Calculated properties

[SevenNet-0 (machine-learned potential)] MgLaYO4 (I4mm): lowest Γ-point phonon frequency excluding acoustic modes (imaginary reported as negative) = -111.6 1/cm